* gas-phase dissociative electron attachment e⁻ + InMe2(NSi2H6) → InMe(NSi2H6)⁻ + CH3: r²SCAN-D4//ωB97X-D3(BJ) (remark: not checked against measurements) E<sub>th</sub> (thermochemical, 0 K) 0.33 eV
* amorphous InGaZnO<sub>4</sub>, O atom (bonded to 1 In, 2 Ga and 1 Zn; 3.44 Å from the defect) at an O vacancy holding one H (charge +1; as H on metal; the missing O was bonded to 3 In and 1 Ga; nearest metals In at 1.9 Å, In at 2.1 Å, Ga at 2.4 Å, In at 2.4 Å and Ga at 3.3 Å): LAK on r²SCAN geometries (remark: such values missed their lab check; a learned potential made the glass; includes a lasting rearrangement of the glass) ¹⁷O quadrupole coupling constant (C_Q) 2.67 MHz
* Li single atom + V_S(top) + V_S(bottom), nearest pair, in free-standing 1T-HfS<sub>2</sub> monolayer: HSE06+rVV10 on r²SCAN+rVV10 geometries (remark: the same calculation in r2SCAN+rVV10 missed its lab check) saddle-point energy for passing through, measured from the free-atom limit -0.58 eV, relative energy of the pass-through transition state (zero: adatom on pristine sheet) 2.17 eV
* bare Ru(0001), surface Ru atom (bonded to 9 Ru, and to Hf of the adsorbate; level with the adsorbate-free surface's top heavy atom) beside intact adsorbed HfF4, coverage 0.99 per nm²: r²SCAN ΔSCF on r²SCAN+rVV10 geometries (remark: its lab check passed, but had no case like this) Ru 3d5/2 core-level binding energy relative to E<sub>F</sub> (calibrated against one experimental peak) 279.50 eV, ΔE<sub>B</sub>(Ru 3d5/2) relative to the substrate line -0.49 eV, ΔBE_initial(Ru 3d5/2) vs. substrate peak -0.54 eV, ΔBE_final(Ru 3d5/2) vs. substrate peak 0.05 eV
* a-SiO<sub>2</sub> with a surface OH coverage of 4.1 per nm², pentakis(dimethylamido)tantalum adsorbed, 1.45 nm² cell: transition-state theory on rev-vdW-DF2//r²SCAN+rVV10 (remark: not checked against measurements; one patch of a glass that a learned potential made; the slab has a lower form) Arrhenius activation energy for molecular desorption (250 °C) 1.05 eV, log10 k<sub>des</sub> (k<sub>des</sub> in s⁻¹) for desorption of the intact molecule at 150 °C 7.3, log10 k<sub>des</sub> (k<sub>des</sub> in s⁻¹) for desorption of the intact molecule at 250 °C 9.7, log10 k<sub>des</sub> (k<sub>des</sub> in s⁻¹) for desorption of the intact molecule at 350 °C 11.3, log10 k<sub>des</sub> (k<sub>des</sub> in s⁻¹) for desorption of the intact molecule at 450 °C 12.4
* a-InZnO (In:Zn = 1:2), O atom (neighbours Zn at 1.96 Å (which has 4 O), Zn at 2.00 Å (5 O), In at 2.19 Å (6 O), In at 2.31 Å (6 O); H at 2.23 Å; 2.23 Å from the defect) at interstitial H (charge 0; as H on metal; nearest metals Zn at 1.7 Å, In at 2.1 Å, In at 2.5 Å, Zn at 2.9 Å and Zn at 3.0 Å): LAK on r²SCAN geometries (remark: a learned potential made the glass; the structure isn't a minimum in HSE06; this form is never the stable one in HSE06) ¹⁷O a<sub>iso</sub> -49.0 MHz, ¹⁷O hyperfine coupling A<sub>xx</sub> (smallest-magnitude principal value) -23.0 MHz, ¹⁷O hyperfine tensor eigenvalue of second-largest magnitude -24.0 MHz, ¹⁷O hyperfine principal value (largest in magnitude) -101 MHz
* gas-phase ion-pair formation e⁻ + Mo(cod)(CO) → Mo(cod)⁻ + CO⁺ + e⁻, cod: 1,5-cyclooctadiene: B2GP-PLYP-D3(BJ)//ωB97X-D3(BJ) (remark: not checked against measurements; a ground state's spin is unsure) E<sub>th</sub> (thermochemical, 0 K) 15.36 eV
* first transition state in the aqueous oxidation of the In-P bond of In(OH)2(H2O)-PH2 (a cluster model of InP) by H2O2 with H3O⁺, 3 further explicit waters, etchant at 1 mol/L, its parts already together, multistep oxidation; at this point: P-O forms, O-O breaks and 2 H transfers: B3LYP-D4/C-PCM distance between the central In and the leaving P 2.504 Å, magnitude of the unstable-mode frequency 553 1/cm
* amorphous phase of In-Ga-Zn-O with 1:3:2 cation stoichiometry, O atom (bonded to 1 In, 1 Ga and 2 Zn; 2.90 Å from the defect) at an O vacancy (charge 0; the missing O was bonded to 1 In, 1 Ga and 1 Zn; nearest metals Zn at 1.5 Å, Ga at 1.6 Å, In at 2.5 Å, Ga at 3.1 Å and Ga at 3.1 Å): r2SCAN (remark: not checked against measurements; a learned potential made the glass; with the core hole its sign may differ) initial-state O 1s core-level shift (CLS) from the mean O binding energy in the defect-free film 0.23 eV, initial-state O 1s core-level binding energy shift relative to the same atom in the defect-free structure -0.22 eV
* Mo(110) surface with a 1/2 ML (2×1) oxygen overlayer in threefold sites, surface Mo atom (bonded to 2 O and 10 Mo, and to Cl of the adsorbate; 1.1 Å below the adsorbate-free surface's top heavy atom; one of 2 alike) beside intact adsorbed MoCl5, coverage 0.89 per nm²: PBEsol ΔSCF on r²SCAN+rVV10 geometries (remark: its lab check passed, but had no case like this; partly dissociated, with a bond stretched by over 18%; at best metastable, as a reacted form is lower) Mo 3d5/2 core-level binding energy relative to E<sub>F</sub> (calibrated against one experimental peak) 228.28 eV, ΔE<sub>B</sub>(Mo 3d5/2) relative to the substrate line 0.39 eV
* a-In-Ga-O (In:Ga = 2:1) containing an F_i defect, mean over 5 sites with 3 In around the defect's anion, Fermi level at the conduction band minimum, against ½F2: HSE06 (remark: a learned potential made the glass; not checked against measurements) ΔE<sub>f</sub> (charge -1) -2.97 eV
* NH<sub>3</sub> on bare NiSi(010), Miller indices referred to the Pnma cell with b as the short axis, coverage 0.89 per nm², intact: RPA@PBEsol//r²SCAN+rVV10 (remark: not checked against measurements; the thin slab distorts; the surface is metastable, as it has a lower form) adsorption energy E<sub>ads</sub> (negative = exothermic) -1.10 eV